Computed values

r²SCAN predicts that the Σ13 (510)[001] symmetric tilt grain boundary in bcc W has a smallest distance between two W atoms of 2.57 Å.